{"compound": "ordered PtSi0.75Ge0.25", "space_group": "Pm", "method": "PET-OMAD-S (machine-learned potential)", "energy of formation [eV per atom]": -0.68}
{"compound": "As1 Te2 Y3", "space_group": "P-3m1", "method": "LDA", "energy of formation [eV per atom]": -1.53}
{"compound": "Bi3 Cd1 N1", "space_group": "Pm-3m", "method": "HSE06", "energy of formation [eV per atom]": 0.65}
{"compound": "Be3 Se5 Te1 Zn3", "space_group": "P3m1", "method": "r2SCAN+rVV10", "energy of formation [eV per atom]": -0.75}
{"compound": "Cs2Na3LiAs2", "space_group": "Pm", "method": "PET-OMat-S (machine-learned potential)", "energy of formation [eV per atom]": -0.40}
{"compound": "cuprostibite (Cu2Sb)", "method": "vdW-DF-cx", "remark": "doubtful: it includes the strain energy of another functional's geometry", "energy of formation [eV per atom]": 0.07, "observed": "formation enthalpy = -12.6 kJ/mol (γ)"}
{"compound": "Ag1 Ni4 Zn5", "space_group": "P4/mmm", "method": "PBEsol", "energy of formation [eV per atom]": -0.23}
{"compound": "Na1 O2 Sb1", "space_group": "C2/c", "method": "HSE06", "energy of formation [eV per atom]": -1.52}